Calculated properties

With HSE06 ΔSCF on r²SCAN+rVV10 geometries, we obtain for a C atom (bonded to 3 H and C; one of 3 alike) of intact adsorbed AlEt3 on SiO2 (amorphous, 4.1 surface OH per nm²) (coverage 0.69 per nm²) (remark: not checked against measurements; one small patch, and a learned potential made the glass; the surface is metastable, as it has a lower form; at best metastable, as a reacted form is lower) a core-level C 1s binding-energy shift (relative to C bonded to 3 H and C in gaseous AlEt3) of -0.72 eV.